Computed values

transition-state theory on r²SCAN+rVV10 run on amorphous Si3N4 surface terminated with 4.3 NH2 and 4.3 NH per nm², etch step (*N)3SiF + HF(g) → (*N)2SiF2 + *NH (HF breaking the Si-N back bond, with a neighbouring group of the surface as the proton's relay), at the Si that starts bonded to F at 1.60, N at 1.73, N at 1.76 and N at 1.78 Å, whose 1.78 Å bond breaks, 1.16 nm² cell (remark: this method missed its lab check on barriers; a higher saddle may lie on the way; its edge-sharing tetrahedra may be unusually reactive; one patch of a glass that a learned potential made; one site of one small amorphous model; the surface is metastable, as it has a lower form) finished: log10 of the rate of crossing the barrier in s⁻¹ (from the gas at 1 Torr, per free site, 250 °C) = -3.9, log10 of the rate of crossing the barrier in s⁻¹ (from the gas at 1 Torr, per free site, 600 °C) = -1.5, log10 of the rate constant of crossing the barrier in s⁻¹ (from the adsorbed state, 25 °C) = -12.6, log10 of the rate constant of crossing the barrier in s⁻¹ (from the adsorbed state, 250 °C) = -2.1, log10 of the rate constant of crossing the barrier in s⁻¹ (from the adsorbed state, 600 °C) = 3.5
RPBE//r²SCAN+rVV10 run on initially bare Si-Co-Si-trilayer-terminated CoSi2(111) after adsorption of 3.6 I per nm², 1.10 nm² cell finished: work function = 4.46 eV, change in work function from the unmodified surface = -0.59 eV